Simulation summary

BLYP predicts that Hf2SnGeO8 (space group Immm, no. 71) (remark: doubtful: it includes the strain energy of another functional's geometry) has an enthalpy of mixing ΔH_mix from the Cmmm end members HfGeO4 and HfSnO4 of 4.915 meV atom⁻¹.